Computed values

crystal  system  functional  remark  harmonic vibrational wavenumber [1/cm]  harmonic wavenumber ν̃ with the defect's carbon-12 atom replaced by carbon-13 [1/cm]
monoclinic HfO2  carbon-zirconium pair (C_{O}–Zr_{Hf}), charge +4, at a 3-fold site of O, C1 symmetry, local vibrational mode: the 3rd highest of 3  DFT (r2SCAN)  its lab check passed, but had no case like this; may lie within the host's longitudinal optical band  858  854